WC predicts that wurtzite AlP has a shear modulus (VRH average) of 44.13 GPa, a Young's modulus (Voigt–Reuss–Hill average) of 113.3 GPa, a single-crystal elastic constant C11 of 152.4 GPa, a single-crystal elastic constant C12 of 61.51 GPa and a single-crystal elastic constant C13 of 46.22 GPa.
DFT (LDA) gives TiWO5 [Amm2] (+3% biaxial strain in the (010) plane) (remark: doubtful: the cell's symmetry or starting geometry may have kept it from a lower structure) a calculated E_g of 0.00 eV.